With DFT-LDA, we obtain for InGa3Al2As6 [P3m1] (-1% biaxial strain in the (11-20) plane) a theoretical band gap of 0.18 eV.
With DFT-LDA, we obtain for ordered Sc0.25Ga0.5Al0.25N [Cmm2] (remark: doubtful) an electron effective mass m* of 0.42 m₀.